## rhombohedral Fr4MgP2 in No. 166
r2SCAN results
elastic stiffness constant C13: 6.35 GPa
elastic stiffness constant C33: 28.10 GPa
elastic stiffness constant C44: 3.51 GPa
Voigt-Reuss-Hill Poisson ratio ν_VRH: 0.323
longitudinal sound velocity vl (polycrystalline): 1.988 km/s
transverse elastic wave velocity in the polycrystal: 1.017 km/s

## NiTa2Cl12 in P-1, -1.2% uniaxial strain along [100]
r2SCAN+rVV10 results
average volume per atom: 23.2 Å3/atom

## cubic Ne in No. 225
r2SCAN+D3(BJ) results
remark: doubtful: two programs disagree under rVV10
average volume per atom: 17.3 Å3/atom

## MgCdZn5O7 in R3m
PET-MAD-S 1.6 (machine-learned potential) results
average volume per atom: 12.3 Å3/atom

## tetragonal Hf4MoC2N3 in No. 107
SevenNet-l3i5 (machine-learned potential) results
formation energy: -1.25 eV atom⁻¹

## trigonal BeZn5S5Se in No. 156
PBEsol results
bulk elastic modulus: 78 GPa

## GdPd2Ga3 in P6/mmm
SevenNet-l3i5 (machine-learned potential) results
average volume per atom: 18.0 Å3/atom

## V3Cr3RhGa in R3, on the lattice of V3Mo3RhGa
MS2 results
remark: doubtful
calculated band gap Eg: 0.00 eV